PET-OMat-S (machine-learned potential) predicts that rutile SnO2 (P42/mnm) (+2.4% biaxial strain in the (110) plane) has an E_strained − E_unstrained of 19.37 meV per atom and a mean in-plane stress (negative in compression) of 9.714 GPa. DFT-PBEsol gives ZnS (P3m1) (-0.5% biaxial strain in the (10-10) plane) an E_strained − E_unstrained of 0.419 meV per atom and a mean in-plane stress (negative in compression) of -0.702 GPa. DFT (r2SCAN) gives ordered In₂As₀.₅P₀.₅Bi (I-4) (+0.75% (001) biaxial strain) an E_strained − E_unstrained of 0.701 meV per atom and a mean in-plane stress (negative in compression) of 0.460 GPa. GFN1-xTB (tight binding) gives ordered In₀.₂₅Al₀.₇₅P (P3m1) (+4.5% shear deformation between [0001] and [1-100]) an E_strained − E_unstrained of 3.661 meV per atom and a σ_shear of 1.148 GPa.